Calculated properties

At the r²SCAN level, the PdSeTe(11-20) surface (P3m1) (5.9 Å film) shows a surface energy γ of 0.6 J/m².
At the PBE level, the ordered Ga0.25In0.75As(11-20) surface (R3m) (8.6 Å film) shows a mean distance to the closest neighbouring atom of 2.589 angstrom, a slab thickness between the outermost nuclei of 7.173 angstrom and a shortest nearest-neighbor distance of 2.460 angstrom.